Simulation summary

- GaInO₄Zn [P2/m], Ga monovacancy next to a H interstitial defect (V_Ga–Hᵢ), Ga and Zn ordered in rows, charge -2, atom: O with 1 H at 0.99 Å, 2 Zn at 2.01 Å and 1 Ga at 2.14 Å, 1.0 Å from the defect: HSE06 ΔSCF on r²SCAN geometries (remark: such values missed their lab check) O 1s core-level shift relative to the same site in the perfect crystal 0.67 eV, O 1s core-level binding energy shift relative to the average over O sites in the perfect crystal 0.73 eV
- am-SiO₂ with a surface OH concentration of 4.1 per nm², O atom (in CH3O3S; bonded to S, and to Si of the surface) of the adsorbed product of the step OH* + MeSO3H → O3SMe* + H2O, at a coverage of 0.69/nm²: HSE06 ΔSCF on r²SCAN+rVV10 geometries (remark: not checked against measurements; one small patch, and a learned potential made the glass; the surface is metastable, as it has a lower form; the product may have lower forms) O 1s core-level shift vs. S-bonded O in gaseous MeSO3H 1.07 eV